Within LAK, interstitial hydrogen in a monoclinic HfO2(010) stack between TiN(001) electrodes, enriched by 3.7 O per nm² (N = 9.4×10¹³ cm⁻², inside the electrode at 2.7 Å from interface 1) (remark: one site in one model; only its sign was checked against measurements) is found to have a shift of the metal/oxide barrier for electrons (positive toward higher effective work function) of -0.02 eV.
Within vdW-DF2, W(CO)6(ads) on bare cubic-phase TaN(100), distorted (molecular adsorbate, areal density 0.65 nm⁻²) (remark: may include a relaxation of the slab itself; the thin slab distorts; the surface is metastable, as it has a lower form) is found to have a length of the shortest adsorbate-to-surface C-Ta bond of 2.06 Å.
Within LAK ΔSCF on r2SCAN geometries, a Ga atom (neighbours O at 1.81, 1.83 and 1.85 Å; H at 1.64 Å; nearest metal Zn at 2.74 Å; 1.64 Å from the defect) at an O vacancy holding one H (charge -1; as H on metal; the missing O was bonded to 2 Ga and 1 Zn; nearest metals Ga at 1.8 Å, Ga at 1.9 Å, Zn at 2.4 Å, Zn at 3.1 Å and Zn at 3.3 Å) in low-density non-crystalline InGaZnO4 (mass density 5.24 g/cm³) (remark: not checked against measurements; a learned potential made the glass; metals trap two of the electrons, and in HSE06 such forms are almost never as stable as charge +1; without the cell's charged background, about 0.2 eV higher per unit of positive charge) is found to have a Ga 2p core-level shift (CLS) from the mean Ga binding energy in the pristine film of 0.16 eV.
An In atom (bonded to 5 O at 2.07 to 2.27 Å) in amorphous oxide of In and Ga in the atomic ratio 3:1 (quenched sample no. 2, free of defects) was studied in r2SCAN (remark: such values missed their lab check, which had only other elements; a learned potential made the glass), where its ¹¹⁵In quadrupolar coupling constant C_Q equals -163 MHz and its EFG asymmetry parameter η equals 0.67.